DFT results

With HSE06 ΔSCF on r2SCAN+rVV10 geometries, we obtain for an N atom (in C4H12N, which has no bond to the surface; bonded to 2 H and 2 C; donating 2 H bonds to O) of reacted HNEt2 (turned into C4H12N (with H from the slab, with no bond to the surface)) on α-cristobalite SiO2(101) with 4.9 single silanols per nm² (coverage 0.61 per nm²) (remark: not checked against measurements; other products may be lower) a core-level N 1s binding-energy shift (relative to N bonded to H and 2 C in gaseous HNEt2) of 2.36 eV.
Calculations on an N atom (bonded to 2 C and Si, and to Hf of the surface) of intact adsorbed trimethyl(pyrrolidino)silane on hydroxylated m-HfO2(-111) slab with 2.3 singly coordinated and 2.3 bridge-bonded OH groups per nm² of surface (at a coverage of 0.76/nm²) with r2SCAN ΔSCF on r2SCAN+rVV10 geometries (remark: not checked against measurements) yield a core-level N 1s binding-energy shift (relative to N bonded to 2 C and Si in gaseous SiMe3(NC4H8)) of 0.59 eV, an initial-state part of the N 1s shift (relative to N bonded to 2 C and Si in gaseous SiMe3(NC4H8)) of 1.99 eV and a final-state (screening) part of the N 1s shift (relative to N bonded to 2 C and Si in gaseous SiMe3(NC4H8)) of -1.40 eV.
With r2SCAN ΔSCF on r2SCAN+rVV10 geometries, we obtain for an N atom (in Cl2H2NSi; bonded to 2 H and Si; donating an H bond to N) of the adsorbed product of the step N-SiCl3* + NH3 → N-SiCl2(NH2)* + HCl (earlier: SiCl4 binds at N-H and loses Cl as HCl) on β-Si3N4(0001) with 6.0 NH2 and 6.0 NH per nm² (coverage 0.67 per nm²) (remark: not checked against measurements; the product may have lower forms) a N 1s core-level shift with respect to N bound to 3 H atoms in gaseous NH3 of -2.89 eV, a N 1s BE shift, initial-state part (reference: N bonded to 3 H in gas-phase NH3) of -0.63 eV and a screening contribution to the N 1s binding energy shift with respect to N bound to 3 H atoms in gaseous NH3 of -2.26 eV.
Calculations on hafnium substituting for gallium in wurtzite GaN (charge +1, atom: N with 3 Ga at 1.97 Å and 1 Hf at 2.04 Å, 2.0 Å from the defect) with r2SCAN ΔSCF (remark: such values missed their lab check) yield a N 1s core-level shift (CLS) referenced to the ideal bulk crystal of 0.45 eV, an initial-state N 1s binding-energy shift with respect to the pristine crystal of 0.44 eV and a ΔEB(N 1s) due to final-state effects (vs. the pristine host) of 0.01 eV.